Computed values

Within MACE-MPA-0 (machine-learned potential), rhombohedral LuNi4Ga2Al [#166] (under biaxial strain of -1% in the (10-10) plane) is found to have a V/N of 13.8 Å³ per atom. Within HSE, hexagonal Hf4AlC2Se [#187] (remark: doubtful: it includes the strain energy of another functional's geometry) is found to have a formation energy of -1.08 eV atom⁻¹.